Calculated properties

compound & space group & case & theory & remark & result \\
\hline
(2×1) Si(100) with Br on every dimer atom, one each & - & etch step (*Si)2(*SiBr)SiBr + HBr(g) → (*Si)2SiBr2 + *SiHBr (HBr breaking the Si-Si dimer bond), simulation cell with a 1.18 nm² cross-section parallel to the surface & HSE06-D3(BJ)//r²SCAN+rVV10 & r2SCAN+rVV10 missed its lab check on barriers & activation barrier relative to the adsorbed state 2.04 eV; ΔE$_{TS}$ (relative to the separated reactants) 1.81 eV; reverse activation barrier, E$_a$,rev 1.41 eV; largest cumulative energy rise between any state and a later one on the reaction pathway 2.04 eV \\
zinc-blende InAs & F-43m & interstitial F, charge -1, no free-carrier scattering, 1e20 defects/cm³ & HSE06 (partly with r²SCAN force constants) + T-matrix and Boltzmann transport & the same calculation in r2SCAN missed its lab check on dopants that give free carriers; the defect's scattering is probably a little low & κ$_{ph}$ at 300 K for a 20 nm phonon-boundary scattering length 2.85 W m⁻¹ K⁻¹; κ$_{ph}$ at 300 K for a 100 nm phonon-boundary scattering length 5.82 W m⁻¹ K⁻¹; κ$_{ph}$ at 300 K for a 1000 nm phonon-boundary scattering length 11.5 W m⁻¹ K⁻¹ \\
amorphous Al$_2$O$_3$ with 7.2×10¹⁴ OH/cm² & - & MoO2Cl2 adsorbed on a full inhibitor layer of bis(dimethylamino)dimethylsilane (bound by SiMe2(NMe2)2 + H* → SiC4H12N* + C2H7N; 1.8 per nm²), cell footprint 1.11 nm² & r²SCAN+rVV10 & not checked against measurements; includes a rearrangement of the surface; one patch of a glass that a learned potential made; the slab has a lower form & molecular ΔE$_{ads}$ (negative for binding) -1.50 eV \\
amorphous Ta$_2$O$_5$ with 4.7×10¹⁴ OH/cm² & - & reaction O-H* + Ru(tmm)(CO)3 → O-Ru(CO)3(tmm·H)* (Ru(tmm)(CO)3 = tricarbonyl(trimethylenemethane)ruthenium) at a full inhibitor layer of trimethoxy(propyl)silane (bound by Si(nPr)(OMe)3 + H* → SiC5H13O2* + CH4O; 1.6 per nm²), cell footprint 1.27 nm² & HSE06-D3(BJ)//r²SCAN+rVV10 & not checked against measurements; one patch of a glass that a learned potential made; the slab has a lower form & ΔE$_r$ for forming the adsorbed products from the non-interacting reactants -0.63 eV \\
isolated neutral Sr–Pd atom pair & - & lowest state found, head-on (180° c.m. scattering), c.m. energies & scalar-relativistic MP2 & not checked against measurements & distance of closest approach at 3000 eV 0.4748 Å \\
a-InGaZnO$_4$ & - & O atom (neighbours Ga at 1.91 Å (which has 5 O), In at 2.11 Å (5 O), In at 2.15 Å (6 O); 2.41 Å from the defect) at an O vacancy (charge 0; the missing O was bonded to 1 In and 3 Ga; nearest metals Ga at 1.8 Å, Ga at 2.3 Å, Ga at 2.3 Å, In at 2.4 Å and Ga at 3.6 Å) & r²SCAN with a full core hole & such values missed their lab check; a learned potential made the glass; it may ionize in a larger cell & O K-edge onset energy relative to that of the same atom in the defect-free cell -0.27 eV; centre-of-gravity shift of the O K-edge absorption spectrum with respect to the same atom in the defect-free cell -0.03 eV \\
a free-standing (112) film of 8 cation layers cut from tetragonal (P42/nmc) Hf0.5Zr0.5O2 & - & indexed on a 3.6 × 3.6 × 5.2 Å cell, Hf and Zr in alternate planes, with 1 H2O taken up on each face per 37 Å² cell & one-shot HSE06 on r²SCAN+rVV10 orbitals and geometries & not checked against measurements; it may have no barrier to the lower form; sensitive to the arrangement of H; only metastable; the k-mesh can miss a band edge & EA (bulk band edge, higher-vacuum-level surface) 2.67 eV; electron affinity measured from the bulk E$_C$ to the lower of the two surface vacuum levels 2.45 eV \\
wurtzite GaN with Gd on 16.7% of the cation sites & - & (0001) film at +1% biaxial strain, one quasi-random Ga40Gd8N48 cell & r2SCAN & not checked against measurements & κ$_⊥$ (static, perpendicular to c, fixed strain) 11.19; static dielectric constant parallel to c at constant strain, ε$_∥$^S 13.09 \\
tetragonal Hf$_{0.5}$Zr$_{0.5}$O$_2$:Y,W (P42/nmc, 12.5% Y and 6.25% W relative to all cations) & - & unstressed, disorder represented by a single Hf$_{13}$Zr$_{13}$Y$_4$W$_2$O$_{64}$ quasirandom cell & r²SCAN+rVV10 & the tetragonal cell is distorted, and is tetragonal only on average & average dynamical charge of Y, Born (transverse) 3.99 e; average dynamical charge of Hf, Born (transverse) 5.31 e; average dynamical charge of Zr, Born (transverse) 5.39 e; average dynamical charge of W, Born (transverse) 6.87 e; average dynamical charge of O, Born (transverse) -2.64 e \\
monoclinic HfO2 & P21/c & Fe on Hf's site, in its lowest form at each charge & HSE06 & the supercell may bias an open shell's anisotropy; not checked against measurements & sensitivity of the defect formation energy to biaxial tensile strain in the (001) plane, charge state -1, electron chemical potential at the VBM 36 meV/%; rate of change of formation energy with axial tensile strain, stress applied along [100] only, charge -1, electron chemical potential at the valence band maximum -23 meV/% \\
slab model of the monoclinic ZrO$_2$ ($\bar{1}$01) surface (P21/c, free-standing, 8 cation layers) & - & each face losing 1 O per 35 Å² and gaining 2 F for every O lost & r²SCAN+rVV10 & the same calculation in HSE06 missed its lab check; the k-mesh can miss a band edge & IP (bulk VBM, average of both sides) 8.61 eV \\
amorphous In-Ga-Zn oxide (In:Ga:Zn = 1:4:1) & - & Ga atom (with a share of the trapped electrons; neighbours O at 1.96, 1.96 and 1.96 Å; nearest metal In at 2.67 Å; 1.53 Å from the defect) at an O vacancy holding one H (charge -1; as H on metal; the missing O was bonded to 1 In and 2 Ga; nearest metals Ga at 1.5 Å, In at 1.6 Å, Ga at 2.3 Å, Ga at 3.3 Å and Zn at 3.6 Å) & r²SCAN ΔSCF & not checked against measurements; a learned potential made the glass; metals trap two of the electrons, and in HSE06 such forms are almost never as stable as charge +1; without the cell's charged background, about 0.2 eV higher per unit of positive charge & Ga 2p chemical shift in binding energy, referenced to the average of all Ga sites in the defect-free film 0.17 eV \\
Σ3 [1$\bar{1}$0] asymmetric tilt grain boundary joining (552) and (112) grain faces in CsCl-type IrAl & - & - & r2SCAN & - & shortest aluminum-aluminum distance 2.39 Å; shortest aluminum-iridium distance 2.42 Å; shortest iridium-iridium distance 2.85 Å \\
ruthenium & P6$_3$/mmc, #194 & ruthenium interstitial, two Ru atoms sharing one Ru site (split interstitial), lowest in energy of those found & PBEsol + dilute-defect thermodynamics with r²SCAN vibrations & not checked against measurements & log10 of the equilibrium defect concentration per lattice site at 400 °C -57.8 \\
gas-phase reaction HfCl$_3$I⁻ → HfCl$_2$I⁻ + Cl & - & - & ωB97M-V//ωB97X-D3(BJ) & not checked against measurements & ΔE$_{diss}$(0 K) 5.17 eV \\
alpha-quartz silica & - & substitutional arsenic impurity at the silicon site neighboring a substitutional germanium impurity at the silicon site, charge 0, spin 1/2, about C1 symmetry, nucleus: Ge with 4 O at 1.71 to 1.75 Å, part of the defect, 3.0 Å from the atom with the most spin & DD-PBE0 on HSE06 geometries & this charge is never the stable one & ⁷³Ge NQCC (eQV_zz/h) -11.9 MHz; local spin population from Voronoi analysis -0.004 electrons \\
amorphous Ga-Zn-O with Ga:Zn = 1:1 & - & O atom (bonded to 1 Ga and 2 Zn; 3.23 Å from the defect) at interstitial H (charge +1; as a hydroxyl; nearest metals Ga at 2.3 Å, Zn at 2.3 Å, Ga at 2.4 Å, Ga at 2.6 Å and Zn at 2.8 Å) & r2SCAN & not checked against measurements; a learned potential made the glass; without the cell's charged background, about 0.2 eV higher per unit of positive charge; with the core hole its sign may differ & initial-state O 1s core-level binding energy shift relative to the O average in the defect-free film -0.47 eV; ΔE$_B$(O 1s, initial state) with respect to the same site in the defect-free cell 0.26 eV \\
the gas-phase reaction Sn(iPr)4 → SnH(iPr)3 + propene & - & - & ωB97M(2)//PBE0-D3(BJ) & not checked against measurements & 298 K reaction enthalpy 94.1 kJ/mol \\
Mo(cyclo[C(CHCH3)CHCHCHCHCH])(PhEt) adsorbed on Mo(321) & - & PhEt: ethylbenzene & rev-vdW-DF2 & close to its periodic image, so may depend on the cell's size & shortest bond between an Mo atom of the adsorbate and an Mo atom of the surface 2.52 Å; shortest adsorbate-to-substrate C–Mo bond distance 2.21 Å; maximum C–C bond distance in the adsorbate 1.52 Å; C–H bond distance in the adsorbate 1.14 Å; longest molybdenum-carbon bond length in the adsorbate 2.65 Å; Mo–H bond distance in the adsorbate 2.09 Å \\
reaction IrH(CO)4(g) + 9/2 H2O2(g) → Ir(s) + 4 CO2(g) + 5 H2O(g) & - & - & rev-vdW-DF2 & this method missed its lab check, putting depositions too far uphill & ZPE-uncorrected reaction energy (electronic energies only) -15.96 eV; Gibbs free energy of reaction at 200 °C and 1 bar partial pressure of each gas -17.79 eV; Gibbs free energy of reaction at 300 °C and 1 bar partial pressure of each gas -18.18 eV; Gibbs free energy of reaction at 400 °C and 1 bar partial pressure of each gas -18.55 eV \\
interstitial O atom in the vicinity of the a-HfO$_2$/a-InGaZn$_4$O$_7$ interface & - & 1.2 Å deep in the amorphous HfO$_2$ measured from interface #1, number of bonds: 2 to O for charge +2 e, 2 to Hf and 1 to Zn for charge -2 e & HSE06 & one site in one model; the defect moves or rebonds away from this site & total spin moment in charge state -2 0.00 μB; length of the shortest bond formed by the O atom, with Hf, charge state -2 1.979 Å; intrinsic atomic orbital charge, O atom, q = -2 -0.87 e \\
the reaction Al(C2H5)F2* → Al(C2H5)F* + F* on Al-terminated Al3Ti(110) & - & - & RPBE//rev-vdW-DF2 & - & transition-state energy relative to the adsorbed reactant 0.51 eV; E$_{TS}$ − E(gas-phase reactant) -0.63 eV \\
Si$_2$H$_6$* ⟶ SiH$_3$SiH$_2$* + H* at the Si-terminated (011) facet of PtSi (lattice constants b < a < c) & - & - & r²SCAN+rVV10//rev-vdW-DF2 & not checked against measurements & reaction energy with each species adsorbed separately -1.71 eV \\
structural model 2 of SiO$_2$ on (001)-oriented Si & - & model's only O atom bonded to one H and one Si in the amorphous SiO2 in a stack & PBEsol on HSE06 geometries & atoms' shifts narrowly missed their lab check; one small model of the interface & initial-state O 1s core-level shift relative to the mean line inside amorphous SiO$_2$ -0.38 eV \\